Simulation summary

## orthorhombic Y2Pt (Pnma), platinum-site nickel, 1 in 8
DFT-LDA results
near-Fermi-level density of states (DOS, window half-width ≈ 0.4 eV): 0.953 states/eV per atom

## monoclinic Nb3WSe8 (Cm)
HISS results
near-Fermi-level density of states (DOS, window half-width ≈ 0.4 eV): 0.388 states/eV per atom

## CaPd4Al6 (P-6m2)
r2SCAN+SOC results
near-Fermi-level density of states (DOS, window half-width ≈ 0.4 eV): 0.327 states/eV per atom

## tetragonal La2Pd3InSn4 (P-4m2), neutral vacancy on the tin sublattice (site 2 of 3), 30-atom cell
hybrid DFT (HSE06) results
near-Fermi-level density of states (DOS, window half-width ≈ 0.4 eV): 0.368 states/eV per atom

## monoclinic ordered Sn0.375Ge0.375Si0.25 (Pm), tin-site thallium (next to 2 Ge, 1 Si and 1 Sn), 1 in 12
hybrid DFT (HSE06) results
near-Fermi-level density of states (DOS, window half-width ≈ 0.4 eV): 0.127 states/eV per atom

## cubic ordered Ta0.75Nb0.25Ru3 (Im-3m)
WC results
near-Fermi-level density of states (DOS, window half-width ≈ 0.4 eV): 1.118 states/eV per atom

## rhombohedral SnSTe (R3m), neutral tin on the tellurium site (3-fold site), 24-atom cell
r2SCAN+SOC results
near-Fermi-level density of states (DOS, window half-width ≈ 0.4 eV): 0.335 states/eV per atom

## GeSb2Te4 (R-3m), I substituting for Te (next to 3 Ge and 3 Te), under +1.5% of biaxial strain in the (0001) plane (on the ordered crystal's own axes), 25% I
DFT-LDA results
remark: doubtful
near-Fermi-level density of states (DOS, window half-width ≈ 0.4 eV): 0.585 states/eV per atom

## tetragonal Ir2PtAl3 (P4/mmm)
rVV10 results
near-Fermi-level density of states (DOS, window half-width ≈ 0.4 eV): 0.217 states/eV per atom

## cubic Mg2VO4 (Fd-3m), magnesium-site silicon, 1 in 8
mBEEF results
near-Fermi-level density of states (DOS, window half-width ≈ 0.4 eV): 0.289 states/eV per atom
spin polarisation near the Fermi level: 100 %
net magnetic moment of the simulation cell (spin only): 5.999 μB
maximum site-projected spin moment: 1.720 μB

## V11Ru (C2/m), Hf substituting for V (site 3 of 5), 1 in 22
hybrid DFT (HSE06) results
near-Fermi-level density of states (DOS, window half-width ≈ 0.4 eV): 0.929 states/eV per atom

## tetragonal Ti8CN3 (P-4m2), nitrogen-site oxygen (site 1 of 2), 1 in 6
DFT (PBEsol) results
near-Fermi-level density of states (DOS, window half-width ≈ 0.4 eV): 0.507 states/eV per atom

## B2 NiMn (Pm-3m), nickel-site lead, 1 in 16
r2SCAN+rVV10 results
near-Fermi-level density of states (DOS, window half-width ≈ 0.4 eV): 0.503 states/eV per atom
spin polarisation near the Fermi level: -37.29 %
maximum site-projected spin moment: 3.901 μB

## D019 MoIr3, iridium-site nickel, 1 in 18
r2SCAN+rVV10 results
near-Fermi-level density of states (DOS, window half-width ≈ 0.4 eV): 0.642 states/eV per atom

## Hf4ZnInN2 (P-6m2), neutral Hf-on-Zn antisite, 32-atom cell
hybrid DFT (HSE06) results
near-Fermi-level density of states (DOS, window half-width ≈ 0.4 eV): 0.348 states/eV per atom

## tetragonal Pd3Au12In (P4/mmm), palladium-site iron (site 1 of 2), 1 in 6
DFT (PBEsol) results
near-Fermi-level density of states (DOS, window half-width ≈ 0.4 eV): 0.442 states/eV per atom
spin polarisation near the Fermi level: -27.44 %
net magnetic moment of the simulation cell (spin only): 3.223 μB
maximum site-projected spin moment: 3.164 μB

## V2NbGa2 (P4/mbm)
DFT (r2SCAN) results
near-Fermi-level density of states (DOS, window half-width ≈ 0.4 eV): 0.552 states/eV per atom

## tetragonal Ni2InSn3 (P42/mcm)
DFT (r2SCAN) results
near-Fermi-level density of states (DOS, window half-width ≈ 0.4 eV): 0.339 states/eV per atom

## Zr2PS2 (R-3m), N substituting for S, 1 in 14
rVV10 results
near-Fermi-level density of states (DOS, window half-width ≈ 0.4 eV): 0.289 states/eV per atom

## MgNi2P2 (I4/mmm)
MS-PBEl results
near-Fermi-level density of states (DOS, window half-width ≈ 0.4 eV): 0.415 states/eV per atom

## trigonal TiMo3Se2Te6 (P3m1)
rVV10 results
near-Fermi-level density of states (DOS, window half-width ≈ 0.4 eV): 0.327 states/eV per atom

## tetragonal Ba2Sr2Cu (P4/mmm), copper-site gold, 25% Au
DFT (PBEsol) results
near-Fermi-level density of states (DOS, window half-width ≈ 0.4 eV): 1.091 states/eV per atom

## ScZrBi (I4/mmm), neutral Bi interstitial, 30-atom cell
r2SCAN+SOC results
near-Fermi-level density of states (DOS, window half-width ≈ 0.4 eV): 0.729 states/eV per atom

## monoclinic PtCd3Ag (Cm)
WC results
near-Fermi-level density of states (DOS, window half-width ≈ 0.4 eV): 0.279 states/eV per atom

## TiAl3-type VPd3, vanadium-site niobium, 1 in 8
DFT (PBEsol) results
remark: doubtful
near-Fermi-level density of states (DOS, window half-width ≈ 0.4 eV): 0.827 states/eV per atom
spin polarisation near the Fermi level: 11.50 %
net magnetic moment of the simulation cell (spin only): 2.064 μB
maximum site-projected spin moment: 0.912 μB

## Pd2BiO4 (P-1), Pb substituting for Pd (site 3 of 4), 1 in 8
TM results
near-Fermi-level density of states (DOS, window half-width ≈ 0.4 eV): 0.180 states/eV per atom

## tetragonal Zr2AgSe4 (I41/amd)
MS-PBEl results
near-Fermi-level density of states (DOS, window half-width ≈ 0.4 eV): 0.435 states/eV per atom

## hexagonal SrAg3Al2 (P6/mmm)
hybrid DFT (HSE06) results
near-Fermi-level density of states (DOS, window half-width ≈ 0.4 eV): 0.399 states/eV per atom

## orthorhombic Ca2PtAu (Amm2), neutral platinum on the gold site, 24-atom cell
DFT (PBEsol) results
near-Fermi-level density of states (DOS, window half-width ≈ 0.4 eV): 0.359 states/eV per atom

## ZrTiPd2Cu2Al2 (P-4m2)
r2SCAN+SOC results
near-Fermi-level density of states (DOS, window half-width ≈ 0.4 eV): 0.429 states/eV per atom

## tetragonal HfV2H4 (I41/a), vanadium-site nickel, 12.5% Ni
DFT (r2SCAN) results
near-Fermi-level density of states (DOS, window half-width ≈ 0.4 eV): 0.412 states/eV per atom

## Mg3In (P63/mmc), Pb substituting for In, 1 in 12
hybrid DFT (HSE06) results
near-Fermi-level density of states (DOS, window half-width ≈ 0.4 eV): 0.385 states/eV per atom